Computed values

1. α-cristobalite SiO2(101) with a single-silanol density of 4.9 nm⁻², band of the O-H stretch of OH bonded to Hf and Si (one mode per cell) at the reacting site before the step O-Hf(OMe)3* + H2S → O-Hf(OMe)2(SH)* + MeOH (earlier: Hf(OMe)4 monomer binds at O-H and loses OMe as MeOH), cell covering 1.6 square nanometres: DFT (PBEsol) ⟨d⟩ of the stretching bonds 0.985 Å